DFT results

According to PBEsol, a (110) slab of tetragonal VAu3 (P4/nmm, no. 129) (4.4 Å film) has an avg. NN distance r_NN of 2.576 Å, a separation of the film's two opposite outermost atomic planes of 2.445 Å and a minimum atomic pair distance r_min of 2.151 Å. According to HSE06, a (010) slab of orthorhombic Sr3As2 (Immm, no. 71) (6.0 Å film) has an avg. NN distance r_NN of 3.014 Å, a separation of the film's two opposite outermost atomic planes of 3.145 Å and a minimum atomic pair distance r_min of 2.978 Å. According to r²SCAN+rVV10, a 2D form of orthorhombic WReS4 (Pmmn, no. 59) (1 layer) has an avg. NN distance r_NN of 2.385 Å, a thickness between the outermost atoms of 3.246 Å, an a of 3.139 Å and a lattice parameter b of 5.521 Å. At the r2SCAN level, a (11-20) slab of hexagonal KAuCl2 (P63/mmc, no. 194) (5.0 Å film) shows an avg. NN distance r_NN of 2.466 Å, a separation of the film's two opposite outermost atomic planes of 2.747 Å and a minimum atomic pair distance r_min of 2.270 Å.